Computed values

* Σ83 (992)[1-10] symmetric tilt grain boundary in bcc Ta: GGA-PBEsol (remark: the same calculation in r2SCAN missed its lab check; may depend on the cell's size) grain boundary energy 1.256 J/m^2
* the Σ89 (13 3 0)[001] symmetric tilt grain boundary in bcc W: r²SCAN (remark: this method missed its lab check) grain boundary energy 2.684 J/m^2, excess volume divided by interface area, δV 0.30 angstrom
* bcc Fe grain boundary (Σ13, symmetric tilt, plane (320), rotation axis [001]): GGA-PBEsol (remark: the same calculation in r2SCAN missed its lab check; may depend on the cell's size) grain boundary energy 1.808 J/m^2
* the Σ3 (44-5)/(-2-27)[1-10] asymmetric tilt grain boundary in CsCl-type NiAl: RPBE (remark: not checked against measurements) grain boundary energy 0.476 J/m^2
* (-1 1 11)//(-7 7 5) asymmetric tilt boundary between CsCl-type RuAl grains misoriented by 55.9° about [110]: GGA-PBEsol (remark: not checked against measurements) grain boundary energy 1.69 J/m^2
* asymmetric 48.9° grain boundary (1 -4 0)/(-10 -2 7) (Σ51) in CsCl-type IrAl: r²SCAN (remark: not checked against measurements) grain boundary energy 1.69 J/m^2
* the (20-25)[1-210] symmetric tilt grain boundary in hcp Re: RPBE (remark: the same calculation in r2SCAN missed its lab check; a lower structure may exist) grain boundary energy 1.198 J/m^2
* Σ57 (227)[1-10] symmetric tilt grain boundary in fcc Ir: r²SCAN (remark: this method missed its lab check; may include another fault beside the boundary) grain boundary energy 1.423 J/m^2, excess volume divided by interface area, δV 0.20 angstrom
* the Σ19 (331)[1-10] symmetric tilt grain boundary in fcc Al: GGA-PBEsol (remark: the same calculation in r2SCAN missed its lab check) grain boundary energy 0.537 J/m^2
* Σ9 (111)/(-1-15)[1-10] asymmetric tilt grain boundary in diamond-cubic Ge: GGA-PBEsol (remark: not checked against measurements) grain boundary energy 0.474 J/m^2
* Σ83 (735)[11-2] symmetric tilt grain boundary in rock-salt TiN: GGA-PBEsol (remark: not checked against measurements) grain boundary energy 2.641 J/m^2
* Σ59 (553)[1-10] symmetric tilt grain boundary in CsCl-type RhAl: RPBE (remark: not checked against measurements) grain boundary energy 1.361 J/m^2
* the (50-52) twin boundary in WC-type WC: r²SCAN (remark: not checked against measurements) grain boundary energy 3.599 J/m^2, excess volume divided by interface area, δV 0.16 angstrom
* [001] asymmetric tilt Σ5 (430)/(100) GB of fcc-Cu: GGA-PBEsol (remark: the same calculation in r2SCAN missed its lab check) grain boundary energy 1.058 J/m^2
* the Σ7 (312) twin boundary in B20 CoSi: GGA-PBEsol (remark: not checked against measurements) grain boundary energy 1.266 J/m^2
* Σ17(223)[1-10] STGB in fcc Rh: GGA-PBEsol (remark: the same calculation in r2SCAN missed its lab check) grain boundary energy 1.287 J/m^2
* Σ33 [1-10](441) symmetric tilt CSL boundary in BCC Mo: GGA-PBEsol (remark: the same calculation in r2SCAN missed its lab check) grain boundary energy 1.948 J/m^2
* the (311) twin boundary in C11b MoSi2: r²SCAN (remark: not checked against measurements) grain boundary energy 2.256 J/m^2, excess volume divided by interface area, δV 0.27 angstrom
* hcp Zr (11-26)[1-100] symmetric tilt grain boundary: RPBE (remark: the same calculation in r2SCAN missed its lab check; a lower structure may exist; may depend on the cell's size) grain boundary energy 0.586 J/m^2
* (101)-twin boundary in the C54 form of TiSi2, with a the shortest axis and c the longest: RPBE (remark: not checked against measurements) grain boundary energy 0.289 J/m^2
* the Σ83 (119)[1-10] symmetric tilt grain boundary in fcc Au: RPBE (remark: the same calculation in r2SCAN missed its lab check; a lower structure may exist; may depend on the cell's size) grain boundary energy 0.248 J/m^2
* Σ15 (5-12)[11-2] symmetric tilt grain boundary in diamond-cubic C: r²SCAN (remark: not checked against measurements; a lower structure may exist) grain boundary energy 4.534 J/m^2, V_exc/A 0.20 angstrom
* asymmetric 26.5° grain boundary (7 -12 4)/(-13 -6 2) (Σ19) in L12 Al3Sc: r²SCAN (remark: not checked against measurements; a lower structure may exist; may depend on the cell's size) grain boundary energy 1.16 J/m^2
* twin boundary on the (32-51) plane of WC-type MoP: r²SCAN (remark: not checked against measurements) grain boundary energy 1.886 J/m^2, excess volume divided by interface area, δV 0.30 angstrom